Calculated properties

| Formula | Symmetry | System | Method | Remark | log10 of the vacancy concentration per host atom required to trap 50% of the O at 100 °C | log10 of the vacancy concentration per host atom required to trap 50% of the O at 400 °C | log10 of the vacancy concentration per host atom required to trap 50% of the O at 800 °C |
|---|---|---|---|---|---|---|---|
| TiTaN₂ | I4₁/amd | bound O–vacancy pair, with the vacancy on the N site, | DFT (r2SCAN) | not checked against measurements; the real crystal is probably full of vacancies, unlike this ideal one | -54.6 | -30.6 | -19.5 |